Computed values

Within r²SCAN+rVV10, In2ZrF6 (space group P-3m1) is found to have an average volume per atom of 20.2 Å^3/atom.

Within DFT-r2SCAN, CuAu$_{5}$Bi (space group P4/mmm, tetragonal) is found to have a Fermi-level density of states of 0.39 per eV per atom.